Computed values

Q: What does r²SCAN on r²SCAN+rVV10 geometries give for a free-standing (101) film of 7 cation layers cut from polar orthorhombic (Pca21) Hf0.5Zr0.5O2 (polar axis c, Hf and Zr in alternate planes, bare) (remark: not checked against measurements; includes the effect of the field from its faces' net charge)?
A: The slab energy in excess of the bulk crystal divided by the total area of both surfaces is 1.929 J/m^2 and the excess energy over the monoclinic bulk crystal (space group P21/c) is 687.7 meV per cation.